Compound & Functional & Remark & Result \\
\hline
Si$_{0.27}$Al$_{0.21}$Te$_{0.52}$O$_{1.895}$ glass & r2SCAN+rVV10 & a learned potential made the glass & density 4.20 g/cm³ \\
Al$_{0.89}$Ba$_{0.11}$O$_x$N$_y$ glass (N/(N+O) = 0.43) & r2SCAN+rVV10 & a learned potential made the glass & density 3.55 g/cm³ \\
Hf$_{0.42}$Ti$_{0.35}$La$_{0.18}$Si$_{0.05}$O$_{1.91}$ glass & r2SCAN+rVV10 & a learned potential made the glass & density 6.68 g/cm³ \\
amorphous As27Sb5Se35.4S32.6 & a learned potential & - & density 3.724 g/cm³; number density 34.657 atoms/nm³; mean coordination 2.346 \\
Zn$_{0.57}$Sn$_{0.19}$Ga$_{0.12}$In$_{0.12}$O$_{1.31}$ glass & r2SCAN+rVV10 & a learned potential made the glass & density 5.992 g/cm³; Young's modulus 111.926 GPa; mean coordination of the cations 4.718; mean bond length 2.017 Å; formation energy -1.693 eV/atom \\
Si$_{0.57}$Sr$_{0.24}$Al$_{0.19}$O$_{1.665}$ glass & r2SCAN+rVV10 & a learned potential made the glass & density 2.97 g/cm³ \\
amorphous Ge32Se35Te33 & r2SCAN+rVV10 & a learned potential made the glass & density 4.77 g/cm³ \\
As$_{23}$In$_7$S$_{70}$ glass & r2SCAN+rVV10 & a learned potential made the glass & density 2.99 g/cm³ \\
Si$_{0.65}$Ca$_{0.19}$La$_{0.16}$O$_x$N$_y$ glass (N/(N+O) = 0.38) & r2SCAN+rVV10 & a learned potential made the glass & density 3.521 g/cm³; Young's modulus 101.548 GPa; mean coordination of the cations 4.873; mean bond length 2.068 Å; formation energy -2.455 eV/atom \\
amorphous silicon tantalum oxide (Ta/(Si+Ta) = 0.38) & a learned potential & - & density 4.005 g/cm³; number density 63.470 atoms/nm³; mean coordination of the cations 4.449 \\
Si$_{0.46}$Li$_{0.23}$Ti$_{0.19}$Al$_{0.12}$O$_{1.595}$ glass & r2SCAN+rVV10 & a learned potential made the glass & density 2.625 g/cm³; Young's modulus 75.021 GPa; mean coordination of the cations 4.175; mean bond length 1.780 Å; formation energy -2.990 eV/atom \\
amorphous Si50La41Ti9 oxynitride with 33% N & a learned potential & - & density 4.554 g/cm³; number density 70.437 atoms/nm³; mean coordination of the cations 5.413 \\
Zn$_{0.75}$Sn$_{0.25}$O$_{1.25}$ glass & r2SCAN+rVV10 & a learned potential made the glass & density 5.887 g/cm³; Young's modulus 100.898 GPa; mean coordination of the cations 4.640; mean bond length 2.016 Å; formation energy -1.613 eV/atom \\
Fe$_{67}$Ni$_5$P$_{18}$Si$_{10}$ glass & r2SCAN meta-GGA & a learned potential made the glass & density 6.91 g/cm³ \\
amorphous Ga39Zn33In28 oxide & r2SCAN+rVV10 & a learned potential made the glass & density 5.886 g/cm³; Young's modulus 108.620 GPa; mean coordination of the cations 4.791; mean bond length 2.013 Å; formation energy -1.817 eV/atom \\
In$_{11}$Sb$_{57}$Se$_{14}$Te$_{18}$ glass & r2SCAN+rVV10 & a learned potential made the glass & density 6.066 g/cm³; Young's modulus 30.877 GPa; mean coordination 3.137; mean bond length 2.876 Å; formation energy -0.047 eV/atom \\
Ge$_{49}$Se$_{40}$Te$_{11}$ glass & r2SCAN+rVV10 & a learned potential made the glass & density 4.953 g/cm³; Young's modulus 29.606 GPa; mean coordination 2.993; mean bond length 2.533 Å; formation energy -0.083 eV/atom \\
In$_{0.57}$Hf$_{0.24}$Zn$_{0.12}$Ga$_{0.07}$O$_{1.56}$ glass & r2SCAN+rVV10 & a learned potential made the glass & density 7.43 g/cm³ \\
amorphous Ge17Sb5Te61.6Se16.4 & a learned potential & - & density 5.243 g/cm³; number density 28.702 atoms/nm³; mean coordination 2.557 \\
Al$_{0.3}$Ti$_{0.24}$Si$_{0.23}$Y$_{0.23}$O$_{1.735}$ glass & r2SCAN+rVV10 & a learned potential made the glass & density 3.671 g/cm³; Young's modulus 109.720 GPa; mean coordination of the cations 5.103; mean bond length 1.956 Å; formation energy -3.327 eV/atom \\
Hf$_{0.44}$Zr$_{0.38}$Y$_{0.18}$O$_{1.91}$ glass & r2SCAN+rVV10 & a learned potential made the glass & density 7.23 g/cm³ \\
amorphous Ti37Si33Nb30 oxide & r2SCAN+rVV10 & a learned potential made the glass & density 3.46 g/cm³ \\
Fe$_{84}$P$_{16}$ glass & r2SCAN meta-GGA & a learned potential made the glass & density 7.202 g/cm³; mean coordination 12.38; mean bond length 2.573 Å; formation energy -0.070 eV/atom \\
Si$_{0.4}$Al$_{0.31}$Hf$_{0.29}$O$_x$N$_y$ glass (N/(N+O) = 0.5) & r2SCAN+rVV10 & a learned potential made the glass & density 5.22 g/cm³ \\
Ta$_{0.37}$Hf$_{0.35}$Ge$_{0.22}$W$_{0.06}$O$_{2.245}$ glass & r2SCAN+rVV10 & a learned potential made the glass & density 7.16 g/cm³ \\
As$_{20}$Ge$_{25}$In$_{14}$Se$_{41}$ glass & r2SCAN+rVV10 & a learned potential made the glass & density 5.109 g/cm³; Young's modulus 35.628 GPa; mean coordination 3.200; mean bond length 2.546 Å; formation energy -0.205 eV/atom \\
Zn$_{0.73}$Sn$_{0.27}$O$_{1.27}$ glass & r2SCAN+rVV10 & a learned potential made the glass & density 5.977 g/cm³; Young's modulus 102.968 GPa; mean coordination of the cations 4.692; mean bond length 2.018 Å; formation energy -1.619 eV/atom \\
Al$_{0.55}$La$_{0.29}$Nb$_{0.16}$O$_{1.66}$ glass & r2SCAN+rVV10 & a learned potential made the glass & density 4.58 g/cm³ \\
Si$_{0.41}$Ca$_{0.25}$B$_{0.19}$Al$_{0.15}$O$_{1.58}$ glass & r2SCAN+rVV10 & a learned potential made the glass & density 2.57 g/cm³ \\
amorphous As27Ge15Se43Te15 & r2SCAN+rVV10 & a learned potential made the glass & density 4.573 g/cm³; Young's modulus 17.470 GPa; mean coordination 2.567; mean bond length 2.465 Å; formation energy -0.064 eV/atom \\
Se$_{58}$Si$_{42}$ glass & r2SCAN+rVV10 & a learned potential made the glass & density 3.14 g/cm³ \\
Ta$_{0.58}$Al$_{0.42}$O$_{2.08}$ glass & r2SCAN+rVV10 & a learned potential made the glass & density 6.154 g/cm³; Young's modulus 98.473 GPa; mean coordination of the cations 5.177; mean bond length 1.903 Å; formation energy -3.076 eV/atom \\